DFT results

PET-MAD-S 1.6 (machine-learned potential) run on HfVCN (P-6m2) finished: shear modulus (Hill average) = 160.4 GPa, Young's modulus (Hill average) = 398.0 GPa, elastic constant C11 = 479.6 GPa, elastic constant C12 = 143.2 GPa, elastic constant C13 = 121.0 GPa, elastic constant C33 = 573.6 GPa
PET-MAD-S 1.6 (machine-learned potential) run on Zn2SnTe4 (P-42m) finished: shear modulus (Hill average) = 20.31 GPa, Young's modulus (Hill average) = 50.57 GPa, elastic constant C11 = 49.57 GPa, elastic constant C12 = 21.32 GPa, elastic constant C13 = 26.15 GPa, elastic constant C33 = 51.45 GPa